With WC, we obtain for rhombohedral SrNiCu2 (space group R-3m, No. 166) a heat of formation of 0.0 eV/atom.